Computed values

Compound  Symmetry  Case  Functional  Result
HfZrSiGe  Pmn2<sub>1</sub>  -  PBE  density of states within about 0.2 eV of the Fermi level 0.214 states/eV per atom
B19 MoIr  Pmma  (100) surface, 11.1 Å film  PBE  density of states within about 0.2 eV of the Fermi level 0.884 states/eV per atom
CoPt  -  thin film exposing the (110) face, approximately 11 Å thick  PBE  density of states within about 0.2 eV of the Fermi level 1.256 states/eV per atom; largest spin moment on one atom 2.017 μB
TiNiCuZn (110)  P4mm  8.6 Å thick  PBEsol  density of states within about 0.2 eV of the Fermi level 0.745 states/eV per atom